| formula | symmetry | theory | remark | result |
|---|---|---|---|---|
| Ti2Ru5Ir | #38 | HSE06 hybrid DFT | - | V/N 14 A^3/atom |
| LuAu2In2 | I4/mmm | optB86b-vdW | doubtful: it includes the strain energy of another functional's geometry | formation enthalpy -0.4 eV atom⁻¹ |